Na2TlInS4 (P2/m), As substituting for S (next to 2 In, 3 Na and 1 Tl), 1 in 16 by DFT-LDA (remark: doubtful: it includes the strain energy of another functional's geometry) => substitution energy 2.5 eV
RhCoNi4Al6 (Pmm2), Au substituting for Ni (site 4 of 4), 1 in 8 by BEEF-vdW (remark: doubtful: it includes the strain energy of another functional's geometry) => substitution energy 1.3 eV
D019 Ir<sub>3</sub>W, Ru atom occupying an Ir lattice site (RuIr), 1 of 18 replaced by r2SCAN+rVV10 => substitution energy -0.1 eV
Pt2SnSi2 (P63/mmc), As substituting for Sn, 1 in 8 by BEEF-vdW => substitution energy 0.7 eV
Cu<sub>3</sub>Pd<sub>4</sub>As (I4/mmm), Ga atom occupying an As lattice site (GaAs), 1 of 4 replaced by N12 (remark: doubtful: it includes the strain energy of another functional's geometry) => substitution energy -1.1 eV
AlGaZnSe<sub>3</sub>Te (P1), As atom occupying a Te lattice site (AsTe), 1 of 5 replaced by DFT (PBEsol) => substitution energy 1.2 eV
MnCrV<sub>3</sub> (C2/c), Cu atom occupying a Mn lattice site (Cu<sub>Mn</sub>), 1 of 6 replaced by HSE06 hybrid DFT => substitution energy -0.3 eV
K2NiF4-type Ca<sub>2</sub>SiO<sub>4</sub> (I4/mmm), W atom occupying a Ca lattice site (WCa), 1 of 10 replaced by rVV10 (remark: doubtful: it includes the strain energy of another functional's geometry) => substitution energy 9.3 eV
Al<sub>2</sub>In<sub>2</sub>N<sub>3</sub>Sb (Pm), C atom occupying a N lattice site (CN) (site 3 of 6), 1 of 12 replaced by DFT (PBEsol) => substitution energy 1.9 eV
Hf<sub>2</sub>S<sub>2</sub>SeTe (Pm), Y atom occupying a Hf lattice site (YHf) (next to 2 S, 2 Se and 2 Te), 1 of 8 replaced by SevenNet-l3i5+D3(BJ) (machine-learned potential) => substitution energy -0.4 eV
Ag<sub>3</sub>AsS<sub>4</sub> (Pmn2<sub>1</sub>), Se atom occupying a S lattice site (SeS) (site 1 of 3), 1 of 16 replaced by DFT-LDA (remark: doubtful: it includes the strain energy of another functional's geometry) => substitution energy 0.3 eV
Pt<sub>5</sub>MgP (P4/mmm), Pb atom occupying a Mg lattice site (PbMg), 1 of 4 replaced by DFT (PBEsol) => substitution energy 2.2 eV